Compound; Symmetry; Method; Remark; E_f [eV per atom]
Ca2AlGa3Te8; Pm; DFT (r2SCAN); -; -0.84
HfVF6; Fm-3m; hybrid DFT (HSE06); doubtful: it includes the strain energy of another functional's geometry; -3.77
Li2CuBi; Cmcm; DFT-PBEsol; -; -0.26
In3GaN2Sb2; Cm; hybrid DFT (HSE06); -; 0.14
InAl3N2Sb2; Cm; hybrid DFT (HSE06); -; -0.32
Pt4GeSi; P4/mmm; DFT-PBEsol; -; -0.58
Ta3Au2; I4/mmm; SevenNet-l3i5 (machine-learned potential); -; -0.15
Na2YBiTeSe3; Pm; r2SCAN+D3(BJ)-ATM; -; -1.35